Within r²SCAN+rVV10, the reaction O-Al(NMe2)2* + H2O → O-Al(NMe2)(OH)* + HNMe2 (co-reactant's ligand exchange; following O-H* + Al(NMe2)3 → O-Al(NMe2)2* + HNMe2; the grafted Al is bonded to one O and one OH of the surface) on low-cristobalite SiO2(101) carrying 4.9 single (Q³) SiOH groups per 100 Å² (1.63 nm² cell) is found to have a ΔZPE‡ relative to the adsorbed pre-reaction complex of -0.05 eV and a zero-point energy of the transition state relative to that of the isolated reactants of 0.05 eV.